[ωB97X-D3(BJ)] gaseous Zr(NCO)(NMe2)3, name: tris(dimethylamido)(isocyanato)zirconium: Hirshfeld charge of the zirconium atom = 0.70 e, isocyanato ligand Hirshfeld charge = -0.38 e, q_Hirshfeld per NMe2 ligand = -0.11 e
[rev-vdW-DF2] atomic H adsorbed on Ru/Si-terminated CsCl-type RuSi(110) precovered with 14.4 H per nm², surface cell area 0.97 nm²: minimum adsorbate–surface H–Ru distance = 1.64 angstrom
[r2SCAN-D4/SMD//B3LYP-D4] wet-etch step in which HF and H3O⁺ in water jointly break the Si-O bond of the SiO2 cluster model Si(OH)3-OSi(OSiH3)3, 1 M pre-complexed etchant, +3 explicit H2O, associative route, alternative to the lowest route found (remark: this method missed its lab check): Gibbs free energy of activation ΔG‡ at 25 °C for the greatest climb from the reactants or any previously reached minimum = 56.8 kJ/mol
[transition-state theory on HSE06-D3(BJ)//r2SCAN+rVV10] α-cristobalite SiO2(101) at a hydroxyl coverage of 4.9 nm⁻² (one OH per silanol Si), reaction O-Ti(OtBu)3* + H2O → O-Ti(OH)(OtBu)2* + tBuOH (co-reactant's ligand exchange; following O-H* + Ti(OtBu)4 → O-Ti(OtBu)3* + tBuOH; the grafted Ti is bonded to one O of the surface), 1.63 nm² supercell (remark: r2SCAN+rVV10 missed its lab check on barriers; a higher saddle may lie on the way; the products lie above the transition state): lg(r/s⁻¹) per vacant site for reaction from the gas phase at 100 °C and 1 Torr = 2.1, lg(r/s⁻¹) per vacant site for reaction from the gas phase at 200 °C and 1 Torr = 1.9, lg(r/s⁻¹) per vacant site for reaction from the gas phase at 300 °C and 1 Torr = 1.8, lg(r/s⁻¹) per vacant site for reaction from the gas phase at 400 °C and 1 Torr = 1.7, decadic logarithm of the unimolecular rate constant (s⁻¹) for reaction of the adsorbed complex at 100 °C = 3.6, decadic logarithm of the unimolecular rate constant (s⁻¹) for reaction of the adsorbed complex at 200 °C = 5.4
[PBEsol on HSE06 geometries] baddeleyite (ZrO2), Nb_Zr–O_i center, charge 0, spin 1/2, about C1 symmetry, nucleus: Nb with 7 O at 1.92 to 2.39 Å, part of the defect, 3.72 Å from the atom with the most spin (remark: transition-metal guests' couplings missed their lab check; this charge is never the stable one): ⁹³Nb isotropic hyperfine coupling constant = 0.12 MHz, anisotropic hyperfine constant b of ⁹³Nb (A∥ = a + 2b) = 0.41 MHz
[hybrid DFT (HSE06)] baddeleyite-type HfO2, Ca_Hf–W_Hf center, charge -1, spin 1/2, about C1 symmetry, nucleus: O with 1 W at 1.94 Å and 2 Hf at 2.14 to 2.16 Å, 1.94 Å from the atom with the most spin: ¹⁷O principal hyperfine coupling constant (smallest in magnitude) = 6.56 MHz, ¹⁷O principal hyperfine coupling constant (middle by magnitude) = -7.07 MHz, ¹⁷O principal hyperfine coupling constant (largest in magnitude) = 10.5 MHz, core contribution to the ¹⁷O Fermi contact term = 0.82 MHz
[DFT (r2SCAN)] an extra Ta atom in amorphous Si2N2O, charge +2, mean over cells' lowest sites (remark: a learned potential made the glass; the guest binds to a flaw of the glass in some cells): QB(Ta) = 1.97 e, net magnetic moment (spin) = 1 μB
[rev-vdW-DF2] Al on Mo's site beside a vacancy of S in free-standing monolayer 2H-MoS2 (remark: such values missed their lab check): charge-state transition level (-1/-2) referenced to the VBM = 2.15 eV, charge-state transition level (-1/-2) under the CBM = -0.42 eV, charge-state transition energy E(-1/-2) on the absolute vacuum scale = -4.01 eV
[RPBE on r2SCAN geometries] TiAlN2 [I41/amd, No. 141], vacancy-mediated Os diffusion, ordered compound, not a random alloy, X_N–V_N pair (X = migrating atom) (remark: the same calculation in r2SCAN missed its lab check; diffusion in real samples may be far faster): equilibrium-vacancy diffusion activation energy with the chemical potential set by N2 = 5.12 eV
[HSE06 on r2SCAN geometries] amorphous phase of In-Ga-Zn-O with 5:1:6 cation stoichiometry, O atom (bonded to 2 In and 2 Zn; 2.76 Å from the defect) at interstitial H (charge -1; as a hydroxyl; nearest metals Zn at 2.2 Å, Zn at 2.4 Å, In at 2.5 Å, Zn at 2.7 Å and In at 2.7 Å) (remark: such values missed their lab check; a learned potential made the glass; it may ionize in a larger cell; metals trap two of the electrons, and in HSE06 such forms are almost never as stable as charge +1): ¹⁷O QCC (C_Q) = 4.60 MHz
[DFT (r2SCAN)] a-InGaZnO4 (cooling rate 3 K/ps), O atom (bonded to 3 Ga; 2.99 Å from the defect) at an O vacancy with one H 2.2 Å away (charge -1; as H on metal; the missing O was bonded to 1 In, 1 Ga and 2 Zn; the metals nearest to the vacant site are Ga at 1.7 Å, Zn at 1.8 Å, Zn at 2.3 Å, In at 2.4 Å and Zn at 2.9 Å) (remark: not checked against measurements; a learned potential made the glass; metals trap two of the electrons, and in HSE06 such forms are almost never as stable as charge +1; without the cell's charged background, about 0.2 eV higher per unit of positive charge; with the core hole its sign may differ): O 1s binding energy shift in the initial-state approximation, relative to the O mean in the pristine film = -0.26 eV, initial-state O 1s core-level shift (CLS) from the same atom's binding energy in the pristine structure = -0.07 eV
[RPBE ΔSCF on r2SCAN+rVV10 geometries] bare Rh(111), C atom (bonded to 3 H and C; one of 2 alike) of intact adsorbed HNEt2, coverage 1.01 per nm² (remark: its lab check passed, but had no case like this): BE(C 1s) relative to the Fermi edge with single-line experimental calibration = 284.68 eV